Computed values

Ti4AlSn [C2/m] by PET-OMAD-S (machine-learned potential) -> lowest zone-centre optic mode frequency (negative when imaginary) 125.0 cm⁻¹
CrRh2 [P63/mmc], +1% biaxial strain in the (11-20) plane by DFT-PBEsol -> volume 13.0 Å³/atom
strontium aluminum sulfide SrAl$_{2}$S$_{4}$ [I422, tetragonal] by HSE06+BSE -> n$_{BSE}$(589 nm) 2.299
aluminum gallium boride Al$_{2}$GaB$_{6}$ [R$\bar{3}$m, rhombohedral] by DFT (LDA) -> lowest zone-centre optic mode frequency (negative when imaginary) 152.7 cm⁻¹
intermetallic MgZrPd$_{2}$ [P4/mmm, tetragonal] by DFT-r2SCAN -> density of states within about 0.2 eV of the Fermi energy 0.690 states/eV per atom, mean carrier speed at the Fermi energy 4.145 10⁵ m/s
K2RbBiF6 [R3], +3% biaxial strain in the (11-20) plane, other dimensions held by DFT-PBEsol -> energy relative to the unstrained structure 6.065 meV per atom, average in-plane stress (tensile positive) 1.451 GPa
ZnCdHg2SeTe3 [Pmm2] by MACE-MPA-0 (machine-learned potential) -> lowest zone-centre optic mode frequency (negative when imaginary) 25.82 cm⁻¹
Hf$_{2}$CSi [P6$_{3}$/mmc, hexagonal] by DFT-HSE06 -> heat of formation -0.86 eV per atom
cesium iridium selenide CsIrSe$_{2}$ [R$\bar{3}$m, rhombohedral] by DD-RSH-CAM -> calculated VBM–CBM gap 2.11 eV
Mg4SSe3 [Pm-3m], -0.8% uniaxial strain along [110] by DFT-r2SCAN -> lowest zone-centre optic mode frequency (negative when imaginary) 77.60 cm⁻¹
WNb$_{2}$C$_{2}$Si [P6$_{3}$/mmc, hexagonal] by DFT-r2SCAN -> density of states within about 0.4 eV of the Fermi energy 0.530 states/eV per atom
scandium titanium silicide ScTi$_{2}$Si$_{2}$ [P4/mbm, tetragonal] by PET-MAD-S 1.6 (machine-learned potential) -> lowest zone-centre optic mode frequency (negative when imaginary) 162.9 cm⁻¹
intermetallic MoNi [P4/mmm, tetragonal] by DFT (LDA) -> elastic tensor component C$_{13}$ 233.8 GPa, elastic tensor component C$_{33}$ 344.6 GPa, elastic tensor component C$_{44}$ 160.5 GPa, Drude plasma energy ħω_p averaged over directions 7.136 eV, Drude plasma frequency for light polarized in the basal plane 7.658 eV, c-axis Drude plasma frequency 5.955 eV
titanium cobalt silicide TiCoSi [P4/nmm, tetragonal], 5 GPa by r²SCAN+rVV10 -> density of states within about 0.2 eV of the Fermi energy 0.725 states/eV per atom
barium bismuth oxide BaBi$_{2}$O$_{4}$ [C2/m, monoclinic], (100)-plane biaxial strain: +1.2% by HSE06+D3(BJ) -> calculated VBM–CBM gap 3.66 eV
AlNi2In [P63/mmc] by SevenNet-0 (machine-learned potential) -> G$_{H}$ 36.05 GPa, Young's modulus (Voigt–Reuss–Hill average) 97.89 GPa, elastic tensor component C$_{11}$ 175.7 GPa, elastic tensor component C$_{12}$ 100.9 GPa, elastic tensor component C$_{13}$ 89.20 GPa, elastic tensor component C$_{33}$ 135.3 GPa
scandium tantalum phosphide ScTaP$_{2}$ [R$\bar{3}$m, rhombohedral] by optB88-vdW -> density of states within about 0.2 eV of the Fermi energy 0.383 states/eV per atom, mean carrier speed at the Fermi energy 5.139 10⁵ m/s
intermetallic La$_{2}$Pt$_{4}$ZnAg$_{3}$ [C222, orthorhombic], (100)-plane biaxial strain: +1% by DFT-PBEsol -> lowest zone-centre optic mode frequency (negative when imaginary) 36.67 cm⁻¹
KO8 [I4mm] by AM05 -> density of states within about 0.2 eV of the Fermi energy 0.548 states/eV per atom
indium aluminum nitride InAl$_{2}$N$_{3}$ [Imm2, orthorhombic], (001)-plane biaxial strain: +1.2% by DFT-PBEsol -> volume 12.0 Å³/atom
Ti4C2PSe [P-6m2] by DFT-PBEsol (remark: without LO-TO splitting) -> top zone-centre optical mode 597 cm⁻¹
Ti4AgAl3 [Pmmm] by DFT (LDA) -> density of states within about 0.2 eV of the Fermi energy 0.955 states/eV per atom
Pt2CuZn [Fm-3m] by DFT-PBEsol -> room-temperature resistivity 2.5 micro-ohm cm
intermetallic YPtAuAg [F222, orthorhombic] by MACE-MPA-0 (machine-learned potential) (remark: doubtful: it relaxed to a cell whose proportions differ from the given one's by over 8%) -> max. Γ phonon freq. (computed cell) 166.1 cm⁻¹
BaIn$_{2}$TeSe$_{3}$ [C2, monoclinic], (100)-plane biaxial strain: -3% by DFT-PBEsol -> energy relative to the unstrained structure 9.549 meV per atom, average in-plane stress (tensile positive) -1.704 GPa
corundum-type V2O3 [R-3c], -2.4% biaxial strain in the (10-10) plane by DFT-r2SCAN -> density of states within about 0.2 eV of the Fermi energy 0.382 states/eV per atom, spin polarization around the Fermi energy 100 %, maximum site-projected spin moment 1.634 μB, energy relative to the unstrained structure 5.202 meV per atom, average in-plane stress (tensile positive) -5.446 GPa [experiment: unstrained V2O3 (R-3c): ordered moment 1.2 μB (for V)]
Zr4AgSnC2 [P-6m2] by DFT-r2SCAN -> crystal density 7.196 g/cm^3, mean NN distance 2.500 Å, cell length a 3.340 Å, lattice parameter c 14.71 Å, mean distance between the silver site and the 6 closest atoms 3.071 Å
Cd$_{2}$ZnSeTe$_{2}$ [Cmc2$_{1}$, orthorhombic] by DFT-r2SCAN -> effective mass of electrons 0.10 m0
zirconium platinum silicide ZrPtSi [F$\bar{4}$3m, cubic] by PET-OMat-S (machine-learned potential) -> mean κ$_{lat}$ (T = 300 K) 13.14 W m⁻¹ K⁻¹, directionally averaged lattice thermal conductivity at 300 K without isotope scattering 13.53 W m⁻¹ K⁻¹
BeCN$_{2}$ [I$\bar{4}$m2, tetragonal] by DFT-r2SCAN (remark: doubtful) -> hole effective mass (harmonic mean over directions) 0.760 m0
Sr$_{2}$CN$_{2}$BrI [Cm, monoclinic] by DFT-r2SCAN -> calculated minimum direct energy gap 4.876 eV
HgBe4SSe4 [R3m] by PET-OMAD-S (machine-learned potential) -> volume 18.2 Å³/atom